DFT results

When a Ga atom (bonded to 5 O at 1.86 to 2.05 Å) in amorphous InGaZnO4 (cooled at 270 K/ps) (defect-free, quenched sample 4) is calculated with DFT (r2SCAN) (remark: such values missed their lab check; a learned potential made the glass), the quadrupole coupling C_Q of ⁷¹Ga is 7.5 MHz and the field-gradient asymmetry η is 0.10.
When a Ga atom (neighbours O at 1.75, 1.83, 1.84 and 2.17 Å; nearest metal Ga at 2.77 Å; 2.64 Å from the defect) at an O vacancy (charge +2; the missing O was bonded to 3 Ga; nearest metals Ga at 2.5 Å, Ga at 2.6 Å, Ga at 2.8 Å, Zn at 3.5 Å and Ga at 3.6 Å) in a-InGaZnO (In:Ga:Zn = 1:2:1) is calculated with LAK on r2SCAN geometries (remark: such values missed their lab check; a learned potential made the glass; includes a lasting rearrangement of the glass), the quadrupole coupling C_Q of ⁷¹Ga is 45.4 MHz and the field-gradient asymmetry η is 0.39.
We ran HSE06 on r2SCAN geometries on a Ga atom (bonded to 6 O at 1.90 to 2.13 Å) in a-InGaZnO (In:Ga:Zn = 2:2:1) (quenched structure 8, no defects) (remark: such values missed their lab check; a learned potential made the glass) and found that its quadrupole coupling C_Q of ⁷¹Ga is -16.1 MHz.
We ran LAK on r2SCAN geometries on a Ga atom (bonded to 5 O and 1 H; to 4 O without the defect; 1.87 Å from the defect) at interstitial H (charge -1; as H on metal; nearest metals Zn at 1.6 Å, Ga at 1.9 Å, Zn at 2.3 Å, Ga at 2.8 Å and Ga at 3.0 Å) in amorphous In-Ga-Zn oxide (In:Ga:Zn = 2:3:1) (remark: such values missed their lab check; a learned potential made the glass; usually not the lowest form at this charge) and found that its quadrupole coupling C_Q of ⁷¹Ga is -18.7 MHz.
When a Ga atom (neighbours O at 1.86, 1.87 and 1.88 Å; H at 1.55 Å; nearest metal Ga at 2.81 Å; 1.55 Å from the defect) at an O vacancy holding one H (charge +1; as H on metal; the missing O was bonded to 3 Ga; nearest metals Ga at 2.0 Å, Ga at 2.4 Å, Ga at 2.5 Å, Ga at 3.1 Å and Zn at 3.5 Å) in amorphous gallium-zinc oxide (5:1 Ga:Zn) is calculated with LAK on r2SCAN geometries (remark: such values missed their lab check; a learned potential made the glass; the sign means little, as η is near 1), the quadrupole coupling C_Q of ⁷¹Ga is -27.5 MHz and the field-gradient asymmetry η is 0.94.
When a Ga atom (bonded to 4 O; 3.21 Å from the defect) at an O vacancy (charge +2; the missing O was bonded to 4 Ga; nearest metals Ga at 1.9 Å, Ga at 2.1 Å, Ga at 2.4 Å, Ga at 2.6 Å and Ga at 3.1 Å) in Ga2O3 (amorphous) is calculated with HSE06 on r2SCAN geometries (remark: such values missed their lab check; a learned potential made the glass), the quadrupole coupling C_Q of ⁷¹Ga is 13.4 MHz.
We ran HSE06 on r2SCAN geometries on a Ga atom (bonded to 4 O; 2.17 Å from the defect) at an O vacancy (charge +2; the missing O was bonded to 3 Ga; nearest metals Ga at 2.2 Å, Ga at 2.2 Å, Ga at 2.8 Å, Ga at 3.3 Å and Zn at 3.4 Å) in amorphous gallium-zinc oxide (2:1 Ga:Zn) (remark: such values missed their lab check; a learned potential made the glass; includes a lasting rearrangement of the glass) and found that its quadrupole coupling C_Q of ⁷¹Ga is -20.8 MHz.